DFT results

With r2SCAN molecular dynamics, we obtain for a primary Si recoil in Si (silicon) [Fd-3m] ([-1 -0.32 -0.49] recoil in a 144-atom cell at 0 K, 4-fold Si coordination, launched 54° from the vector to a bonded neighbour, initial line of flight passing 0.6 Å from the Si atom 4.5 Å ahead) (remark: not checked against measurements; may be too low, as the damage wasn't relaxed; from the kinematics of one head-on collision with a free atom) a threshold Xe ion energy for any lasting displacement damage of 25.8 eV and a knock-on threshold Eth (incident electron energy, any stable defect) of 165 keV.